r²SCAN+rVV10 on rev-vdW-DF2 geometries run on bare (10-10) surface of AlN, ordered monolayer of the carboxylic acid C12H24O3 (R-COOH → RCOO* + H*, R = 11-hydroxyundecyl, H* on a surface anion), 2.59 × 10¹⁴ molecules/cm², 2 per cell (remark: not checked against measurements) finished: reaction energy per molecule (from the uncoated surface and the gas, negative if favourable) = -5.70 eV
rev-vdW-DF2 run on hydroxyl-terminated α-Al2O3(0001) (bridging OH, 15.3 nm⁻²), ordered monolayer of the aminosilane C15H33NSi (O-H* + R-SiMe2(NMe2) → O-SiMe2R* + HNMe2, R = undec-10-enyl), 2.56 × 10¹⁴ molecules/cm², 2 per cell (remark: not checked against measurements) finished: reaction energy per molecule (from the uncoated surface and the gas, negative if favourable) = -0.94 eV, reaction energy per area (from the uncoated surface and the gas, negative if favourable) = -2.4 eV/nm²
optB88-vdW on rev-vdW-DF2 geometries run on bare Co(0001), ordered monolayer of the phosphonic acid C18H39O3P (R-PO(OH)2 → RPO3* + H2, R = octadecyl), 3.17 molecules per nm², 1 per cell (remark: not checked against measurements) finished: reaction energy per molecule (from the uncoated surface and the gas, negative if favourable) = -3.37 eV
r²SCAN+rVV10 on rev-vdW-DF2 geometries run on bare (100) surface of MgO, ordered monolayer of the alcohol C10H5F17O (R-OH → RO* + H*, R = 1H,1H,2H,2H-perfluorodecyl, H* on a surface anion), 2.84 × 10¹⁴ molecules/cm², 1 per cell (remark: not checked against measurements; protons moved, so the layer isn't quite the equation's product) finished: reaction energy per molecule (from the uncoated surface and the gas, negative if favourable) = -1.54 eV
optB88-vdW on rev-vdW-DF2 geometries run on bare rutile GeO2(110), ordered monolayer of the alcohol C18H38O (R-OH → RO* + H*, R = octadecyl, H* on a surface anion), 2.8 × 10¹⁴ molecules/cm², 1 per cell (remark: not checked against measurements; sensitive to the slab's thickness) finished: reaction energy per molecule (from the uncoated surface and the gas, negative if favourable) = -3.57 eV
BEEF-vdW on rev-vdW-DF2 geometries run on bare Ga2O3(010) in its β phase, ordered monolayer of the sulfonic acid C4H10O3S (R-SO3H → RSO3* + H*, R = butyl, H* on a surface anion), 2.91 × 10¹⁴ molecules/cm², 2 per cell (remark: not checked against measurements; the uncoated surface has a lower, rebuilt form) finished: reaction energy per molecule (from the uncoated surface and the gas, negative if favourable) = -2.77 eV
r²SCAN+rVV10 on rev-vdW-DF2 geometries run on bare Re(0001), ordered monolayer of the carboxylic acid C11H5F17O2 (R-COOH → RCOO* + ½ H2, R = 1H,1H,2H,2H-perfluorodecyl), 3.81 molecules per nm², 1 per cell (remark: not checked against measurements) finished: reaction energy per molecule (from the uncoated surface and the gas, negative if favourable) = -2.45 eV, work function of the uncoated surface = 5.19 eV
optB88-vdW on rev-vdW-DF2 geometries run on bare Pt(111) surface, ordered monolayer of the phosphonic acid C8H19O3P (R-PO(OH)2 → RPO3H* + ½ H2, R = octyl), 5 × 10¹⁴ molecules/cm², 1 per cell (remark: not checked against measurements; includes a rearrangement of the surface) finished: reaction energy per molecule (from the uncoated surface and the gas, negative if favourable) = -1.81 eV
rev-vdW-DF2 run on bare Al(111), ordered monolayer of the alcohol C4H10O (R-OH → RO* + ½ H2, R = butyl), 3.63 molecules per nm², 1 per cell (remark: not checked against measurements; a thicker slab binds a little more weakly) finished: reaction energy per molecule (from the uncoated surface and the gas, negative if favourable) = -1.42 eV, reaction energy per area (from the uncoated surface and the gas, negative if favourable) = -5.1 eV/nm²
r²SCAN+rVV10 on rev-vdW-DF2 geometries run on bare Ir(111), ordered monolayer of the carboxylic acid C7HF5O2 (R-COOH → RCOO* + ½ H2, R = pentafluorophenyl), 3.14 molecules per nm², 2 per cell (remark: not checked against measurements; a thicker slab probably binds a little more strongly) finished: reaction energy per molecule (from the uncoated surface and the gas, negative if favourable) = -1.49 eV
optB88-vdW on rev-vdW-DF2 geometries run on bare rutile SnO2(110), ordered monolayer of the amine C8H19N (R-NH2 → RNH2*, R = octyl), 4.66 × 10¹⁴ molecules/cm², 2 per cell (remark: not checked against measurements; sensitive to the slab's thickness; not every molecule is bonded to the surface) finished: reaction energy per molecule (from the uncoated surface and the gas, negative if favourable) = -2.19 eV
optB88-vdW on rev-vdW-DF2 geometries run on bare wurtzite ZnO(10-10), ordered monolayer of the amine C18H39N (R-NH2 → RNH2*, R = octadecyl), 3.98 molecules per nm², 2 per cell (remark: not checked against measurements) finished: reaction energy per molecule (from the uncoated surface and the gas, negative if favourable) = -3.51 eV
optB88-vdW on rev-vdW-DF2 geometries run on bare tetragonal SrTiO3(001), SrO-ended, ordered monolayer of the phosphonic acid C18H39O3P (R-PO(OH)2 → RPO3H* + H*, R = octadecyl, H* on a surface anion), 3.3 × 10¹⁴ molecules/cm², 1 per cell (remark: not checked against measurements; protons moved, so the layer isn't quite the equation's product; includes a rearrangement of the surface) finished: reaction energy per molecule (from the uncoated surface and the gas, negative if favourable) = -5.39 eV
optB88-vdW on rev-vdW-DF2 geometries run on bare Ni(111) surface, ordered monolayer of the thiol C11H25NS (R-SH → RS* + ½ H2, R = 11-aminoundecyl), 3.85 × 10¹⁴ molecules/cm², 1 per cell (remark: not checked against measurements) finished: reaction energy per molecule (from the uncoated surface and the gas, negative if favourable) = -2.91 eV
r²SCAN+rVV10 on rev-vdW-DF2 geometries run on bare (100) surface of TiC, ordered monolayer of the thiol C6H6S (R-SH → RS* + ½ H2, R = phenyl), 4.29 × 10¹⁴ molecules/cm², 2 per cell (remark: not checked against measurements) finished: reaction energy per molecule (from the uncoated surface and the gas, negative if favourable) = -0.97 eV, work function of the uncoated surface = 4.55 eV
BEEF-vdW on rev-vdW-DF2 geometries run on bare (110) surface of RuO2, ordered monolayer of the sulfonic acid C4H10O3S (R-SO3H → RSO3* + H*, R = butyl, H* on a surface anion), 3.4 × 10¹⁴ molecules/cm², 2 per cell (remark: not checked against measurements; r2SCAN+rVV10's magnetism here may be an artefact; without spin, though the layer may be magnetic) finished: reaction energy per molecule (from the uncoated surface and the gas, negative if favourable) = -2.32 eV